Computed values

| compound | space group | functional | result |
|---|---|---|---|
| Ca$_4$Na$_2$Ni$_3$O$_{12}$Sc | C2 | r²SCAN | mean atomic volume 11.3 Å³/atom |
| CoMgMn$_3$Ni$_3$ | P4/nmm | r²SCAN | formation energy -0.23 eV atom⁻¹ |